compound	symmetry	theory	formation enthalpy [eV atom⁻¹]
Ca5Pd4In	P4/mmm, tetragonal	DFT-r2SCAN	-0.63
RbLi3Cd4F12	Im-3, cubic	DFT-r2SCAN	-2.68